Computed values

AlN, Ti_Al-Si_Al complex, charge +1, spin 1/2, about C1 symmetry, nucleus: Al with 4 N at 1.86 to 1.95 Å, 3.15 Å from the atom with the most spin by DD-PBE0 on HSE06 geometries -> quadrupole coupling constant CQ(²⁷Al) 4.85 MHz, Voronoi spin population of the atom 0.003 electrons
α-Al₂O₃ (R3̄c), F_O-F_O complex, charge -1, spin 1/2, about C1 symmetry, nucleus: Al with 5 O at 1.84 to 2.06 Å, 2.61 Å from the atom with the most spin by hybrid DFT (HSE06) (remark: this charge is never the stable one) -> quadrupole coupling constant CQ(²⁷Al) -8.77 MHz, ηQ 0.61, Voronoi spin population of the atom 0.205 electrons, local s-channel spin population (PAW-sphere projection) 0.058 electrons, Np↑ − Np↓ in the atom's PAW sphere 0.050 electrons, integrated d spin density inside the atomic PAW sphere 0.014 electrons